At the r²SCAN level, K3CuO3 [P-1] shows a m_e* of 17.00 m0. According to r2SCAN+rVV10, Ag2PuBr8 [C2/m, no. 12] has a m_e* of 12.00 m0. According to r²SCAN, TmBi2O4I [P4/mmm] has a m_e* of 0.24 m0. According to r2SCAN+rVV10, ThP2S6 [P4_2/m, no. 84] has a m_e* of 2.40 m0. At the r2SCAN+rVV10 level, K2TbErSe4 [P2/m, no. 10] shows a m_e* of 0.53 m0. At the r2SCAN+rVV10 level, RbTaOBr2Cl2 [C2, no. 5] shows a m_e* of 2.50 m0. At the r²SCAN level, Al2MoO4(SeO3)2 [Pnma, no. 62] shows a m_e* of 11.00 m0. According to r2SCAN+rVV10, BaSnS2 [Pnma] has a m_e* of 0.66 m0. At the r²SCAN level, KBaOsO4 [I4mm, no. 107] shows a m_e* of 0.84 m0. According to r²SCAN, KLiMnSe2 [I-4m2, no. 119] has a m_e* of 1.50 m0. At the r2SCAN+U level, K11LiMn4O16 [I-42m, no. 121] shows a m_e* of 43.00 m0. At the r2SCAN+rVV10 level, BaPb2GeCl8 [P2/m] shows a m_e* of 2.20 m0. At the r2SCAN+rVV10 level, C14H22Cl4N2NiO10 [P-1, no. 2] shows a m_e* of 42.00 m0. According to r²SCAN, Rb2GdYO4 [P-3m1, no. 164] has a m_e* of 0.76 m0. At the r²SCAN level, K2BaPu2O7 [I4/mmm, no. 139] shows a m_e* of 4.60 m0. According to r2SCAN+rVV10, Tl2Sc2NpS6 [C2/m, no. 12] has a m_e* of 4.00 m0.